the reaction CHCC* → CHC* + C* on Al-terminated NiAl(100)
functional: optB88-vdW//rev-vdW-DF2
remark: not checked against measurements
reaction energy (each species adsorbed separately): -0.11 eV

the reaction N2H4* → 2 NH2* on Ru(10-15) precovered with 1.8 (EtCp) per nm², 1.69 nm² cell
functional: RPBE//rev-vdW-DF2
remark: not checked against measurements
reaction energy (each species adsorbed separately): -2.67 eV

α-cristobalite SiO<sub>2</sub>(101) at a single-silanol coverage of 4.9 groups/nm², etch step (*O)2HfF2 + HF(g) → (*O)HfF3 + *OH (HF breaking the Hf-O back bond; once the site has reacted with 1 HF; Hf in place of the reacting Si atom; the site also has a dative bond to *OH), 1.63 nm² surface cell
functional: rev-vdW-DF2//r2SCAN+rVV10
remark: not checked against measurements; the path runs on past a lower adduct
reaction energy (from the separated reactants to the product): -0.49 eV

acac ligand loss from Al(C<sub>2</sub>H<sub>5</sub>)<sub>2</sub>(acac)* to give Al(C<sub>2</sub>H<sub>5</sub>)<sub>2</sub>* and acac* on RuAl(110) with Al/Ru termination, acac: acetylacetonate
functional: rev-vdW-DF2
remark: this method puts whole depositions too far uphill
reaction energy (each species adsorbed separately): 0.59 eV

elementary step CHC* + * → CH* + C* on Rh(100)
functional: rev-vdW-DF2
remark: not checked against measurements
reaction energy (each species adsorbed separately): -0.84 eV

the reaction H2* → 2 H* on Mo(321) precovered with 2.4 (Cp) per nm², 1.67 nm² cell
functional: optB88-vdW//rev-vdW-DF2
remark: not checked against measurements; the layer has a lower arrangement that the search missed
reaction energy (each species adsorbed separately): -0.91 eV

the reaction HCOOH* → HCO* + OH* on Ir(211) precovered with 12.8 F per nm², 1.09 nm² cell
functional: r2SCAN+rVV10//rev-vdW-DF2
remark: not checked against measurements; the layer rearranges into a higher form than its reference, and a lower one may exist
reaction energy (each species adsorbed separately): 0.52 eV

HfNF<sub>3</sub>(ads) → HfNF<sub>2</sub>(ads) + F(ads) on HfN(100) with mixed Hf/N termination
functional: RPBE//rev-vdW-DF2
remark: this method puts whole depositions too far uphill
reaction energy (each species adsorbed separately): 0.46 eV

hydroxylated monoclinic ZrO2(-111), with 2.3 terminal OH, 2.3 bridging OH and 2.3 H2O per nm², reaction O-H* + ZnEt2 → O-ZnEt* + C2H6 (first ligand exchange), 1.33 nm² cell
functional: HSE06-D3(BJ)//r2SCAN+rVV10
remark: not checked against measurements; other bonds change too
reaction energy (from the separated reactants to the separated products): -1.36 eV
reaction energy (from the separated reactants to the adsorbed products, before desorption): -1.69 eV
desorption energy of the gaseous product: 0.34 eV

fluorinated In<sub>2</sub>O<sub>3</sub>(111) surface of the bixbyite phase at a F coverage of 10.1 nm⁻², etch step HBr(g) → Br (on 1 In) + H (on 1 O) (HBr splitting its H-Br bond, starting over In and O), 1.78 nm² surface cell
functional: HSE06-D3(BJ)//r2SCAN+rVV10
remark: not checked against measurements; the surface has many forms, and lower ones may exist
reaction energy (from the separated reactants to the product): -1.09 eV

the reaction SiICH2CHCH2* → CH2CHCH2* + SiI* on Co/Si-terminated CoSi2(110)
functional: rev-vdW-DF2
remark: not checked against measurements; the surface itself rearranges
reaction energy (each species adsorbed separately): 0.02 eV

pristine Cu(111) surface, reaction F* + SiF3* → SiF4 (ligand's removal by a reducing agent's fragment; following SiF4 → SiF3* + F*; the grafted Si is bonded to two Cu of the surface), 0.88 nm² surface cell
functional: rev-vdW-DF2//r2SCAN+rVV10
remark: not checked against measurements
reaction energy (to the separated products): -0.84 eV
reaction energy (to the adsorbed products, before desorption): 0.07 eV

the reaction HCHO* → HCO* + H* on Al/Cu-terminated θ-CuAl2(101)
functional: optB88-vdW//rev-vdW-DF2
remark: not checked against measurements; the surface itself rearranges
reaction energy (each species adsorbed separately): 0.55 eV

otherwise clean Si(001)-(2×1) surface, reaction SiH2Cl* → SiHCl* + H* (decomposition of an adsorbed fragment; the group's H moves to a surface Si atom that is three or more bonds from its site, and its Si atom bonds to a surface Si atom that is two bonds from its site) at the two atoms of one dimer (Si-SiH2Cl and Ge-Cl), 2.36 nm² surface cell
functional: r2SCAN+rVV10
remark: not checked against measurements; a bare dimer is flat rather than buckled in some state; the reference surface relaxed to a lower form
reaction energy: -0.60 eV

ZnF2(110) with one added ZnF2 unit, ligand transfer F* + TiCl4 → Cl* + TiFCl3, which hands Cl to the added Zn atom (originally bonded to 5 F), 1.65 nm² cell
functional: RPBE//r2SCAN+rVV10
remark: not checked against measurements; the product has a lower form
reaction energy (from the separated reactants to the separated products): -0.84 eV
desorption energy of the gaseous product: -0.38 eV

CHCHCHCHC(ads) → CHCHCH(ads) + CHC(ads) on Mo<sub>5</sub>Si<sub>3</sub>(110) with Si termination
functional: optB88-vdW//rev-vdW-DF2
remark: not checked against measurements
reaction energy (each species adsorbed separately): 0.26 eV

reaction Ni(tmeda)(C2H5)Cl* + H* → Ni(tmeda)Cl* + C2H6* on Al-terminated Ni2Al3(10-11), tmeda: tetramethylethylenediamine
functional: RPBE//rev-vdW-DF2
remark: this method puts whole depositions too far uphill; a bond is so stretched that an adsorbate may be little more than its pieces; a pose with a barely broken bond is lower
reaction energy (each species adsorbed separately): -1.24 eV

borophosphosilicate glass (BPSG) with 3 B and 2 P atoms per 14 Si atoms (Si<sub>28</sub>B<sub>6</sub>P<sub>4</sub>O<sub>75</sub> cell), reaction B-O + HBr → B-Br + H-O of one molecule with one B-O bond, attack at B 3-fold coordinated by O, leaving O linked to 1 B and 1 Si with a 134° bond angle, one 1.35 Å bond chosen for low product energy
functional: r2SCAN+rVV10
remark: this method missed its lab check on reaction energies; the glass is a bond-switching model; the attacked bond doesn't fully break
reaction energy (from the free gas and the empty glass, negative if favourable): -0.33 eV

the reaction Ta(CH3O)4(NH3)* → Ta(CH3O)4(NH2)* + H* on N-terminated ε-TaN(10-11)
functional: RPBE//rev-vdW-DF2
remark: this method puts whole depositions too far uphill; a bond is so stretched that an adsorbate may be little more than its pieces
reaction energy (each species adsorbed separately): -0.60 eV

reaction Mo(N(CH3)2)4* → Mo(CH3NCH2)(N(CH3)2)3* + H* on Mo/Si-terminated tetragonal MoSi2(110)
functional: rev-vdW-DF2
remark: this method puts whole depositions too far uphill
reaction energy (each species adsorbed separately): -0.03 eV

Zr<sub>2</sub>Al<sub>2</sub>O<sub>7</sub> in the amorphous state, reaction Zr-O + HCl → Zr-Cl + H-O of one molecule with one Zr-O bond, mean value for 3 representative bonds
functional: PBE0-D3(BJ) on r2SCAN+rVV10 geometries
remark: the same calculation in r2SCAN+rVV10 missed its lab check on reaction energies; a learned potential made the glass; the search is unsure in glasses with a metal; many such bonds gave no path; at some sites the attacked bond doesn't fully break; at some sites it includes a lasting rearrangement of the glass
reaction energy (from the free gas and the empty glass, negative if favourable): 1.80 eV

β-Si<sub>3</sub>N<sub>4</sub>(0001) with 6.0 × 10¹⁴ NH<sub>2</sub>/cm² and 6.0 × 10¹⁴ NH/cm², etch step (*N)2(*NH)Si(SH) + HF(g) → (*N)2SiF(SH) + *NH2 (HF breaking the Si-N back bond (to *NH)), 1.50 nm² surface cell
functional: HSE06-D3(BJ)//r2SCAN+rVV10 with a ωB97M-V cluster correction
remark: not checked against measurements; the path runs on past a lower adduct
reaction energy (from the separated reactants to the product): 1.42 eV

Ge(110):H (1 H per top Ge), etch step (*Ge)Ge(OH)3 + H2O(g) + NH3(g) → *GeH + Ge(OH)4(g) + NH3(g) (H2O breaking the last Ge-Ge back bond, with NH3 as the proton's relay; once the site has reacted with 2 H2O), 1.36 nm² surface cell
functional: RPBE//r2SCAN+rVV10
remark: not checked against measurements; may include the relief of strain in an etched pit
reaction energy (from the separated reactants to the separated products): -1.77 eV
reaction energy (from the separated reactants to the adsorbed products, before desorption): -1.40 eV
desorption energy of both gaseous products: -0.36 eV

α-phase Al<sub>2</sub>O<sub>3</sub>(0001) surface after hydroxylation, with an areal density of bridging OH of 15.3 nm⁻², reaction O-H* + (O)2Al(OiPr)* → (O)3Al* + iPrOH (later ligand exchange; following O-H* + AlMe2(OiPr) → O-AlMe(OiPr)* + CH4 and then O-H* + O-AlMe(OiPr)* → (O)2Al(OiPr)* + CH4; the grafted Al is bonded to two O and one OH of the surface), 1.37 nm² surface cell
functional: RPBE//r2SCAN+rVV10
remark: not checked against measurements
reaction energy (to the separated products): 1.15 eV
reaction energy (to the adsorbed products, before desorption): 0.44 eV
desorption energy of the gaseous product: 0.72 eV

CH<sub>2</sub>NH<sub>2</sub>(ads) → CH<sub>2</sub>NH(ads) + H(ads) on the Pt(111) surface
functional: RPBE//rev-vdW-DF2
remark: not checked against measurements
reaction energy (each species adsorbed separately): 0.56 eV

HCl(ad) → Cl(ad) + H(ad) on the Si-terminated NbSi<sub>2</sub>(10-12) slab pre-dosed with 13.7 O per nm², surface cell area 1.53 nm²
functional: rev-vdW-DF2
remark: not checked against measurements; the surface itself rearranges; the layer rearranges into a lower form than its reference; an adsorbed state may be short-lived; only a state on top of the layer, and a chemisorbed one may have been missed; the layer has a lower arrangement that the search missed; may include a further rebuilding of the surface
reaction energy (each species adsorbed separately): -2.20 eV

surface reaction of adsorbed Al(CH<sub>3</sub>)<sub>2</sub>Cl<sub>2</sub> with adsorbed Cu, giving adsorbed Al(CH<sub>3</sub>)Cl<sub>2</sub> and Cu(CH<sub>3</sub>), on the mixed Al/Cu-terminated (001) face of η2-CuAl with axes ordered b < c < a
functional: rev-vdW-DF2
remark: this method puts whole depositions too far uphill
reaction energy (each species adsorbed separately): -0.63 eV

otherwise H-passivated Si(001)-2×1 surface with non-rebonded SB steps, reaction SiCl3* + H* → SiCl2* + HCl(g) (elimination from an adsorbed fragment; the group's Cl leaves with the other site's H) at two neighbouring atoms of a step's edge (Si-SiCl3 and Si-H), 4.73 nm² surface cell
functional: RPBE//r2SCAN+rVV10
remark: not checked against measurements; the path's product lies well above the lowest
reaction energy (to the separated products): 2.38 eV
reaction energy (to the adsorbed products, before desorption): 2.46 eV
desorption energy of the gaseous product: -0.07 eV

CH<sub>3</sub>CH<sub>2</sub>O(ads) → CH<sub>3</sub>CHO(ads) + H(ads) on the Ni(111) surface
functional: RPBE//rev-vdW-DF2
remark: not checked against measurements
reaction energy (each species adsorbed separately): 0.42 eV

otherwise clean InAs(111)B-2×2, reaction C2H5* → H* + C2H4(g) (β-hydride elimination; the group's β H atom goes to a surface As atom that is bonded to its site) at two atoms of one trimer (As-C2H5 and bare As), 1.92 nm² surface cell
functional: HSE06-D3(BJ)//r2SCAN+rVV10
remark: not checked against measurements; other bonds change too; the surface rearranged as it relaxed
reaction energy (to the separated products): 1.21 eV
reaction energy (to the adsorbed products, before desorption): 0.91 eV
desorption energy of the gaseous product: 0.30 eV

La<sub>2</sub>O<sub>3</sub> in the amorphous state, reaction La-O + H2 → La-H + H-O of one molecule with one La-O bond, lowest of all such bonds tested
functional: r2SCAN+rVV10
remark: this method missed its lab check on reaction energies; a learned potential made the glass; the search is unsure in glasses with a metal; the attacked bond doesn't fully break
reaction energy (from the free gas and the empty glass, negative if favourable): -0.83 eV

hydroxylated rutile SnO<sub>2</sub>(110) with 4.7 terminal OH and 4.7 bridging OH per nm², reaction O-H* + Sn(NEtMe)4 → O-Sn(NEtMe)3* + HNEtMe (first ligand exchange), 1.29 nm² surface cell
functional: RPBE//r2SCAN+rVV10
remark: not checked against measurements; sensitive to the slab's thickness
reaction energy (from the separated reactants to the separated products, at the best site found): 0.17 eV